- triclinic Ge4SeS3 (P-1), Au in an interstitial position, an ordered alloy: r²SCAN+rVV10 with HSE06 band edges (remark: a lower state may be missing; such peaks were too low in GaN) emission peak energy for radiative hole capture in charge state -1 0.57 eV